First-principles data

TiS (titanium monosulfide) (P-6m2, #187) was studied in GFN1-xTB (tight binding), where its density of states within about 0.2 eV of the Fermi level equals 2.155 states/eV per atom and its mean Fermi velocity equals 0.591 10⁵ m/s.
NbNi2TiZn2 (P-3m1, #164) (+0.75% biaxial strain in the (0001) plane) was studied in DFT (PBEsol), where its density of states within about 0.2 eV of the Fermi level equals 0.468 states/eV per atom, its energy relative to the unstrained cell equals 1.298 meV/atom and its mean in-plane stress, positive in tension equals 2.760 GPa.
Within DFT (PBEsol), Ag3Co3Mo2 (Amm2, #38) (+1.5% uniaxial strain along [010]) is found to have a density of states within about 0.2 eV of the Fermi level of 1.101 states/eV per atom, a spin polarisation near the Fermi level of -0.06 %, a largest spin moment on one atom of 0.590 μB, an energy relative to the unstrained cell of 1.680 meV/atom and a uniaxial stress, positive in tension of 2.216 GPa.
beta1-AlCu3 (+1.5% biaxial strain in the (110) plane) was studied in r²SCAN+D3(BJ), where its density of states within about 0.2 eV of the Fermi level equals 0.257 states/eV per atom and its mean Fermi velocity equals 12.21 10⁵ m/s.
Within DFT (PBEsol), Cu3NiS2Se2 (Cmm2, #35) is found to have a density of states within about 0.2 eV of the Fermi level of 0.711 states/eV per atom.
Ir2RuSi2 (P-3m1, #164) was studied in hybrid DFT (HSE06), where its density of states within about 0.2 eV of the Fermi level equals 0.331 states/eV per atom, its shear modulus (Hill average) equals 115.5 GPa, its Young's modulus (Hill average) equals 302.5 GPa, its elastic constant C11 equals 434.4 GPa, its elastic constant C12 equals 192.8 GPa and its elastic constant C13 equals 207.0 GPa.
Pt2RhRu5 (P3m1, #156) (+1.5% uniaxial strain along [11-20]) was studied in optB88-vdW, where its density of states within about 0.2 eV of the Fermi level equals 1.054 states/eV per atom.
Within WC, BLaPt3 (P4mm, #99) is found to have a density of states within about 0.2 eV of the Fermi level of 0.135 states/eV per atom.
Al3Ni2Ru (P-3m1, #164) (+1.5% biaxial strain in the (11-20) plane, other dimensions held) was studied in hybrid DFT (HSE06), where its density of states within about 0.2 eV of the Fermi level equals 0.357 states/eV per atom, its energy relative to the unstrained cell equals 7.250 meV/atom and its mean in-plane stress, positive in tension equals 6.006 GPa.
Within hybrid DFT (HSE06), FeHf2Si (I-4m2, #119) is found to have a density of states within about 0.2 eV of the Fermi level of 0.508 states/eV per atom.
Within BEEF-vdW, Al4CaCdGe2 (R-3m, #166) (on the lattice of CaCuAl4Ge2) is found to have a density of states within about 0.2 eV of the Fermi level of 0.228 states/eV per atom.
AgAuBr5 (C2/m, #12) (-1.6% biaxial strain in the (100) plane) was studied in EV93, where its density of states within about 0.2 eV of the Fermi level equals 0.246 states/eV per atom.
Sc5RhPd4 (P4/mmm) (+2% biaxial strain in the (100) plane) was studied in hybrid DFT (HSE06), where its density of states within about 0.2 eV of the Fermi level equals 0.389 states/eV per atom.
Within WC, NbRh (P4/mmm, #123) is found to have a density of states within about 0.2 eV of the Fermi level of 0.816 states/eV per atom and a mean Fermi velocity of 6.107 10⁵ m/s.
IrPtSi2Sr2 (P-4m2, #115) (+5.4% shear strain between [100] and [001]) was studied in DFT (LDA), where its density of states within about 0.2 eV of the Fermi level equals 0.333 states/eV per atom.
PtNi2Ga (I-4m2) (at 10 GPa) was studied in MS2, where its density of states within about 0.2 eV of the Fermi level equals 1.245 states/eV per atom and its mean Fermi velocity equals 2.271 10⁵ m/s.
MoNb5 (P4/mmm, #123) was studied in DFT (LDA), where its density of states within about 0.2 eV of the Fermi level equals 1.205 states/eV per atom.
Fe2Ni3Pt5 (C2/m, #12) (+2% uniaxial strain along [010], other dimensions held) was studied in DFT (PBEsol), where its density of states within about 0.2 eV of the Fermi level equals 1.038 states/eV per atom, its spin polarisation near the Fermi level equals -39.33 %, its largest spin moment on one atom equals 2.974 μB, its energy relative to the unstrained cell equals 4.462 meV/atom and its uniaxial stress, positive in tension equals 5.616 GPa.
Within OFR2, Al5BiN3P (R3m, #160) is found to have a density of states within about 0.2 eV of the Fermi level of 0.167 states/eV per atom.
IrLaSn2 (Cmcm, #63) was studied in hybrid DFT (HSE06), where its density of states within about 0.2 eV of the Fermi level equals 0.360 states/eV per atom.
Within DFT (LDA), Mn2Zr2CSi2 (I4/mmm) is found to have a density of states within about 0.2 eV of the Fermi level of 0.737 states/eV per atom, a spin polarisation near the Fermi level of -21.51 % and a largest spin moment on one atom of 0.657 μB.
Within DFT (LDA), AuC2GeMo4 (P-6m2, #187) is found to have a density of states within about 0.2 eV of the Fermi level of 0.563 states/eV per atom.
Within vdW-DF3-opt2, Ru2NiAl2 (I4mm) (+2.4% uniaxial strain along [001], other dimensions held) is found to have a density of states within about 0.2 eV of the Fermi level of 1.154 states/eV per atom.
Within DFT (r2SCAN), Co2Cr2NbTa (Imm2, #44) is found to have a density of states within about 0.2 eV of the Fermi level of 1.251 states/eV per atom.
Within DFT (LDA), Mg4ZrAg5 (P4/mmm) (+1% biaxial strain in the (110) plane) is found to have a density of states within about 0.2 eV of the Fermi level of 0.485 states/eV per atom.
Ru2V3 (P4/mmm, #123) (-2% biaxial strain in the (110) plane) was studied in DFT (PBEsol), where its density of states within about 0.2 eV of the Fermi level equals 1.053 states/eV per atom and its mean in-plane stress, positive in tension equals -9.087 GPa.
Within PBEsol+SOC, InPd6V (P4/mmm, #123) (at 10 GPa) is found to have a density of states within about 0.2 eV of the Fermi level of 0.545 states/eV per atom, a largest spin moment on one atom of 0.297 μB and a largest orbital moment on one atom, in size of 0.004 μB.
Within hybrid DFT (HSE06), AlAsBi3Ga3 (Pmm2, #25) is found to have a density of states within about 0.2 eV of the Fermi level of 0.015 states/eV per atom.
Within mBEEF, FeRu2V5 (I4/mmm, #139) is found to have a density of states within about 0.2 eV of the Fermi level of 0.713 states/eV per atom.
Within SCAN, AlSiTa (P3112, #151) is found to have a density of states within about 0.2 eV of the Fermi level of 0.416 states/eV per atom.
Cu3V (P63/mmc, #194) (on the lattice of VPd3) was studied in hybrid DFT (HSE06), where its density of states within about 0.2 eV of the Fermi level equals 0.344 states/eV per atom, its spin polarisation near the Fermi level equals -4.88 % and its largest spin moment on one atom equals 2.611 μB.
Al5Zn (Cmmm, #65) (on the lattice of ZnGa5) was studied in hybrid DFT (HSE06), where its density of states within about 0.2 eV of the Fermi level equals 0.372 states/eV per atom.